DFT results

| formula | symmetry | method | remark | largest principal hole effective mass (HSE06) [mₑ] |
|---|---|---|---|---|
| ordered CdSe₀.₂S₀.₈ | R3m, No. 160 | hybrid DFT (HSE06) | or more | 50 |
| HfSSe₂ | P2₁/m, No. 11 | hybrid DFT (HSE06) | or more | 50 |